Simulation summary

| Compound | Case | Method | Remark | Segregation energy from an interstitial site in bulk Si (negative if bound) (most stable site) [eV] |
|---|---|---|---|---|
| interstitial Cu at the Σ5 (001) twist grain boundary in diamond-cubic Si | charge +1, GB area of 1.48 nm² per solute atom | PBEsol | not checked against measurements; no finite-size charge correction | -0.61 |